Computed values

DFT (PBEsol) predicts that tetragonal Ru4NaO8 (No. 87) has a lowest principal resistivity ρ_min at room temperature (phonon scattering only) of 92.07 μΩ-cm, a resistivity anisotropy ρ_max/ρ_min of 5.14, a phonon-limited electrical resistivity at 77 K from the Ziman formula of 26.30 μΩ-cm, a phonon-limited temperature coefficient of resistivity α (300 K) of 0.399 % per K, a Drude scattering time τ at room temperature of 8.6 fs and a plasma frequency (PBEsol) of 1.69 eV.
r2SCAN+D4 gives orthorhombic C2N2Se (No. 63) a mass per unit volume of 2.15 g/cm3 and a formation energy with respect to competing phases of 722 meV per atom.
DFT (PBE) predicts that hexagonal RbTe (No. 189) has a calculated bandgap energy of 0.45 eV.
DFT (r2SCAN) gives LiBa2MgAs2 (Ibam) a calculated bandgap energy of 0.00 eV.
DFT (PBE) gives CePt2Si2 (P4/nmm) a mass per unit volume of 10.92 g/cm3, a formation energy with respect to competing phases of -88 meV per atom, an E_coh of 6.00 eV per atom and a density of states at the Fermi energy of 0.76 per eV per atom.
r2SCANh predicts that LaTiN2F (Imm2) has a calculated Eg (direct) of 2.20 eV and a mass per unit volume of 5.95 g/cm3.
r2SCAN+U predicts that hexagonal FeB3O6 (No. 176) has a V/N of 11.5 Å³ per atom.
DFT (r2SCAN) predicts that monoclinic MoFeLiO4Cl (No. 11) has a ΔEf of -1.95 eV per atom.